Calculations on KSrRh4B4 [P4/mmm] with GGA-PBEsol yield a volumetric mass density of 5.81 g/cc and a DOS at EF of 0.21 per eV per atom.

Calculations on KHg2InO4 [C2/m] with r²SCAN yield a volumetric mass density of 7.01 g/cc, an E_hull (compound itself excluded from the hull) of 21 meV atom⁻¹ and a cohesive energy of 3.03 eV atom⁻¹.

Calculations on BeZnB2O5 [P2_1/c] with r²SCAN yield a Debye velocity vD of 4.48 km s⁻¹, a max. P-wave velocity VP over all directions of 9.36 km s⁻¹, a lowest elastic wave velocity along any direction of 2.87 km s⁻¹, a polycrystalline acoustic impedance of 25.0 MRayl and a Cahill's glass limit of the phonon thermal conductivity at 300 K of 1.51 W/(m K).

With HSE, we obtain for CaRa2Cl6 [P-62m] a theoretical minimum direct band gap of 5.44 eV.

Calculations on YPdSn [Pnma] with a learned potential, quasi-harmonic to first order, on a structure that the potential relaxed and DFT didn't yield an orientationally averaged coefficient of linear thermal expansion α at 300 K from a machine-learned interatomic potential of 11.1 ×10⁻⁶ K⁻¹, a mean linear thermal expansion coefficient from 300 to 1000 K predicted by a machine-learning potential of 11.4 ×10⁻⁶ K⁻¹, a Grüneisen γ (300 K, ML potential) of 1.85, a thermal pressure coefficient at 300 K from a machine-learning potential of 3.45 MPa/K, an a-axis CTE at 300 K (MLIP) of 13.0 ×10⁻⁶ K⁻¹ and a coefficient of thermal expansion in the b direction at 300 K calculated with a machine learning interatomic potential of 9.8 ×10⁻⁶ K⁻¹.

Calculations on rubidium tetrafluoroborate (RbBF4) [F-43m] with HSE yield a theoretical E_gap of 9.50 eV.

Calculations on BiI2Cl [Immm] with r2SCAN+D4 yield a DOS effective mass of electrons mde of 1.32 m0, a minimum energy separation to the next conduction band for states near the CBM of 1.68 eV, an electron effective mass in the lightest direction of 0.09 m0, an effective electron mass mn* in the direction of largest mass of 42.51 m0, an energy of the next band above the CBM at the same k-point, relative to the CBM of 1.90 eV and a m*_DOS,h of 3.13 m0.

Calculations on LuSbSe [P4/nmm] with rev-vdW-DF2 yield a volumetric mass density of 8.56 g/cc, an E_hull (compound itself excluded from the hull) of 41 meV atom⁻¹ and a DOS at EF of 0.09 per eV per atom.